Calculated properties

compound, space group, case, functional, remark, result
β-N4Si3, P6_3/m, "substitutional hafnium on the silicon site, charge -1, spin 1/2, about Cs symmetry, nucleus: Si with 4 N at 1.67 to 1.74 Å, 3.24 Å from the atom with the most spin", DD-PBE0 on HSE06 geometries, -, spin density integrated over the atom's Voronoi cell 0.003 electrons
gas-phase reaction Ru(EtCp)Et(CO)2 → Ru(EtCp)Et(CO) + CO, -, -, a collision-limit estimate on CCSD(T)//PBE0-D3(BJ), not checked against measurements, log10 of an upper bound on the high-pressure rate constant in s⁻¹ at 200 °C 2.5; log10 of an upper bound on the high-pressure rate constant in s⁻¹ at 300 °C 5.2; log10 of an upper bound on the high-pressure rate constant in s⁻¹ at 400 °C 7.0
gaseous AlCl2(NH2)⁺, -, "doublet, cation of: amidodichloroaluminium", ωB97X-D3(BJ), -, vibrational zero-point energy 0.756 eV; lowest harmonic frequency 76 cm^-1; maximum harmonic wavenumber ν̃_max 3527 cm^-1
gaseous IrI2, -, name: iridium diiodide, ωB97M-V//ωB97X-D3(BJ), -, "ΔE_relax (anion, neutral geometry → anion geometry) -0.13 eV"
"freestanding Hf0.5Zr0.5O2 membrane with (100) faces and 6 cation layers, derived from the polar oIII polymorph (Pca2_1)", -, "spontaneous polarization along c, Hf and Zr on alternating atomic planes, substitutional NH on O sites at 1 per 26 Å² of each surface", r²SCAN on r²SCAN+rVV10 geometries, not checked against measurements; sensitive to the arrangement of H, E_vac at the face with positive polarisation charge referenced to E_vac at the face with negative polarisation charge -0.21 eV
the aqueous cleavage of the In-Sb bond of In(OH)2(H2O)-SbH2 (a cluster model of InSb) by OH⁻, -, "3 further explicit waters, etchant at 1 mol/L, hydrolysis", PBE0-D3(BJ)/SMD//B3LYP-D4, "this method missed its lab check; no saddle was found, so a constrained structure stands in for it; includes the metal's uptake of water; the metal may hold too few waters", "Gibbs free energy change from the isolated reactants to the first transition state, where the indium–oxygen bond forms and the indium–antimony bond breaks, at 25 °C 66.9 kJ mol⁻¹"
the reaction SiBr4* → SiBr3* + Br* on Si-terminated ZrSi2(021) (axes c < a < b), -, -, r²SCAN+rVV10//rev-vdW-DF2, the same calculation in rev-vdW-DF2 missed its lab check, activation barrier relative to the adsorbed reactant 0.26 eV; TS energy vs. gas-phase reactant -0.24 eV
monoclinic Ga2O3, -, "substitutional niobium on the gallium site, net charge +2, at the Ga lattice position having 6 O atoms 1.94 to 2.07 Å away", r²SCAN, -, mean Bader charge per atom for 4 Ga atoms lying 3.4 Å from the defect center 1.92 e
gas-phase reaction SiF3Cl → SiF3 + Cl, -, -, a collision-limit estimate on ωB97M-V//PBE0-D3(BJ), not checked against measurements, log10 of an upper bound on the high-pressure rate constant in s⁻¹ at 200 °C -37.7; log10 of an upper bound on the high-pressure rate constant in s⁻¹ at 300 °C -28.1; log10 of an upper bound on the high-pressure rate constant in s⁻¹ at 400 °C -21.4
amorphous In-Ga oxide (In:Ga = 3:1), -, "O atom (bonded to 4 In at 2.12 to 2.25 Å), defect-free, quenched sample 3", HSE06 on r²SCAN geometries, "such values missed their lab check; a learned potential made the glass; the sign means little, as η is near 1", C_Q(¹⁷O) -1.53 MHz
quartz (O2Si), P3_221, "substitutional magnesium on the silicon site, charge -1, spin 1/2, about C1 symmetry, nucleus: O with 2 Si at 1.61 to 1.62 Å, 2.58 Å from the atom with the most spin", DD-PBE0 on HSE06 geometries, "HSE06, which gave the structure, may spread the hole too far", ¹⁷O isotropic hyperfine coupling constant -3.99 MHz; b(¹⁷O) in A∥ = a + 2b -8.48 MHz; quadrupolar coupling constant χ of oxygen-17 -5.42 MHz; spin density integrated over the atom's Voronoi cell 0.042 electrons
c-Si, -, "gallium-carbon pair (Ga(Si)–C(i)), charge 0, spin 1/2, about C2v symmetry, nucleus: Si with 4 Si at 2.34 to 2.36 Å, 5.25 Å from the atom with the most spin, mean of 4 alike", DD-PBE0 on HSE06 geometries, the isotropic part lacks core polarization, ²⁹Si isotropic hf coupling (A_xx + A_yy + A_zz)/3 -13.0 MHz; anisotropic ²⁹Si hyperfine constant b (A∥ = a + 2b) -1.46 MHz
isolated neutral Ni–Se diatomic system, -, "spin treatment: unrestricted, state: lowest found", scalar-relativistic Hartree-Fock, unlike r2SCAN's, number of spin-up minus spin-down electrons with the atoms 0.5 Å apart 4; number of spin-up minus spin-down electrons with the atoms 2 Å apart 4
a 4-layer stack of InSe in AbbA CaaC AccA CbbC stacking, -, "sites lettered from the bottom, anions in capitals", LDA, not checked against measurements, valence band maximum with respect to the top-surface vacuum level -5.570 eV; E_CBM − E_vac (top side) -4.866 eV
bare RuAl(110), -, "O atom (bonded to C, and to Ru of the surface; one of 3 alike) of intact adsorbed tricarbonyl(1,3-cyclohexadiene)ruthenium, coverage 1.00 per nm²", r²SCAN+rVV10, -, oxygen–carbon bond length 1.24 Å; bond length between adsorbate O and surface Ru 2.23 Å; height above the topmost non-hydrogen atom of the adsorbate-free surface 2.2 Å
first intermediate in the aqueous cleavage of the Si-O bond of Si(OSiH3)2F-OSiH3 (a cluster model of SiO2) by HF with acetic acid, -, "3 further explicit waters, etchant at 1 mol/L, its parts already together, associative path; at this point: adduct", B3LYP-D4/C-PCM, -, Si–O(leaving group) distance 1.657 Å
reaction CuI* + SiH3* → Cu* + SiH3I* on Cu(111), -, -, harmonic transition-state theory on r²SCAN+rVV10//rev-vdW-DF2, the same calculation in rev-vdW-DF2 missed its lab check on barriers, "log₁₀(k_1/s⁻¹), forward step, per site with θ = 1 for each adsorbed reactant, T = 200 °C 0.4; log₁₀(k_1/s⁻¹), forward step, per site with θ = 1 for each adsorbed reactant, T = 300 °C 2.4; log₁₀(k_1/s⁻¹), forward step, per site with θ = 1 for each adsorbed reactant, T = 400 °C 3.8; base-10 logarithm of the per-site reverse rate constant in s⁻¹ at 300 °C and unit coverages 12.4"
MoOF* dissociation to MoF* + O* at the (321) surface of molybdenum, -, -, harmonic transition-state theory on RPBE//rev-vdW-DF2, -, log10 k_f(200 °C) in s⁻¹ 9.8; log10 k_f(300 °C) in s⁻¹ 10.5; log10 k_f(400 °C) in s⁻¹ 11.0; base-10 logarithm of the per-site reverse rate constant in s⁻¹ at 300 °C and unit coverages 7.5
splitting of chemisorbed OSiO into adsorbed SiO and an oxygen adatom on Si-terminated CoSi2(111), -, -, optB88-vdW//rev-vdW-DF2, not checked against measurements, energy of reaction with all species adsorbed separately 1.16 eV
the gas-phase dissociation Al(NH2) → Al + NH2, -, -, ωB97M-V//ωB97X-D3(BJ), not checked against measurements, BDE at 0 K 4.44 eV
gaseous GeMe3(NEt2), -, name: (diethylamino)trimethylgermane, ωB97M-V without VV10//ωB97X-D3(BJ), -, total dipole moment 0.44 D
WS2(bottom)/MoS2(middle)/WS2(top) trilayer in AbA CaC AcA registry, -, "site order bottom to top, uppercase = anion, coherently strained layers", rev-vdW-DF2 with spin-orbit coupling, not checked against measurements, Γ-point valence band edge referenced to the upper vacuum level -5.490 eV; fraction of the VBM state localized on layer 1 from the bottom 33 %; fraction of the VBM state localized on layer 2 from the bottom 50 %; fraction of the VBM state localized on layer 3 from the bottom 17 %; E_CBM at wave vector 0.53 × ΓK w.r.t. the vacuum above the top surface -4.413 eV; share of the CBM partial charge density in layer 1 from the bottom 15 %
Mn at the coincidence interface of Cu(111) with Ti(0001), -, "most stable site, one solute atom per 0.66 nm², matched at 4:3 surface cells, rotated by 30°, Ti strained by -0.6% and -0.6%", r²SCAN, "an idealized interface, with no sites tried inside the Ti", distance from the Mn solute to the nearest Cu atom 2.46 Å; distance from the Mn solute to the nearest Ti atom 2.79 Å; Hirshfeld magnetic moment of the Mn solute 3.65 μB; atomic volume of the Mn solute (Voronoi) 12.7 Å³
an isolated pair of neutral Mg and Nb atoms, -, "lowest electronic state found, relative to the separate atoms", scalar-relativistic LDA, not checked against measurements, interatomic potential at 0.5 Å 990.9 eV; interatomic potential at 0.6 Å 548.4 eV; interatomic potential at 0.7 Å 324.8 eV; interatomic potential at 0.8 Å 207.2 eV; interatomic potential at 0.9 Å 139.0 eV; interatomic potential at 1 Å 94.76 eV
AlNi, Pm-3m, "ledge along [011] on the (100) surface terminated by the Al layer, 1 ML high, unreconstructed", RPBE on rescaled PBEsol geometries, not checked against measurements; fitted to a few narrow terraces, "step-step interaction coefficient A (energy per unit length A/w², terrace width w) 658 meV Å"
4H-CSi, -, "substitutional manganese on the silicon site, at the h site of Si, total magnetic moment 4 μ_B for q = -1 and 5 μ_B for q = -2", r²SCAN, such values missed their lab check, "lattice relaxation energy in charge state -1, starting from the relaxed structure of charge state -2 0.31 eV; Huang–Rhys factor S for relaxation in charge state -1 from the geometry of charge state -2 4.3; effective vibrational energy ħΩ of the charge -1 state along the -1/-2 configuration coordinate 62 meV; lattice relaxation energy in charge state -2, starting from the relaxed structure of charge state -1 0.33 eV; Huang–Rhys factor S for relaxation in charge state -2 from the geometry of charge state -1 4.5; effective vibrational energy ħΩ of the charge -2 state along the -1/-2 configuration coordinate 65 meV"
HF on O/Ru(0001) at an O precoverage of 9.8 atoms/nm², -, simulation cell of 1.02 nm² in the surface plane, rev-vdW-DF2, -, nearest-neighbour F_ads–Ru_surf distance 2.37 Å; F–H bond length in the adsorbate 0.97 Å
underdense amorphous InGaZnO4 of density 4.75 g/cm³, -, "Ga atom (neighbours O at 1.81, 1.84 and 1.92 Å; H at 1.63 Å; nearest metal Zn at 2.95 Å; 1.63 Å from the defect) at an O vacancy holding one H (charge +1; as H on metal; the missing O was bonded to 2 Ga and 1 Zn; nearest metals Zn at 2.0 Å, Ga at 2.5 Å, Ga at 3.3 Å, In at 3.6 Å and In at 3.7 Å)", r²SCAN, such values missed their lab check; a learned potential made the glass; includes a lasting rearrangement of the glass, C_Q (e²qQ/h) of ⁷¹Ga -19.5 MHz; η (EFG) 0.80
[SbF4(H2O)]⁻(aq), -, "distorted square-based pyramid, 2S+1 = 1", ωB97M-V/SMD//B3LYP-D4 with no outer waters, -, IAO net charge q(Sb) 1.75 e; mean partial charge per fluorine ligand in the intrinsic atomic orbital basis -0.71 e; IAO charge on the water ligand 0.07 e; most positive IAO partial charge among the hydrogen atoms 0.419 e
"substrate-free HfO2 film 6 cation layers thick, cut parallel to the (110) plane of the tetragonal P42/nmc crystal", -, "indexing cell: 3.6 × 3.6 × 5.2 Å, adsorbates: none, symmetry: constrained", r²SCAN+rVV10, not checked against measurements, "bulk energy difference ΔE, parent phase minus monoclinic (P21/c) phase 127.8 meV per cation"
LaF3(0001), -, "ligand transfer F* + SiCl4 → Cl* + SiFCl3, which hands Cl to a top La atom (originally bonded to 9 F; already with 1 Cl in place of as many F), lateral cell area of 1.33 nm²", HSE06-D3(BJ)//r²SCAN+rVV10, not checked against measurements, adsorption energy of the unreacted molecule (negative = exothermic) -0.76 eV
gaseous TaO2F, -, name: fluorodioxotantalum, B2GP-PLYP-D3(BJ)//ωB97X-D3(BJ), not checked against measurements; spin-contaminated, VIE 11.16 eV